Computed values

Th-Mn-Al compound ThMn₂Al₃ in P6/mmm / DFT (r2SCAN) / ΔHf -0.41 eV atom⁻¹
Li14MgO8 in Imm2 / DFT (r2SCAN) / mean atomic volume 8.5 A^3/atom
sodium nickel fluoride NaNi₂F₈ in P-1 / r2SCAN+rVV10 / ΔHf -2.04 eV atom⁻¹
K3TiS4 in Pmm2 / hybrid DFT (HSE06) / calculated smallest valence-to-conduction band separation at the same k-point 1.77 eV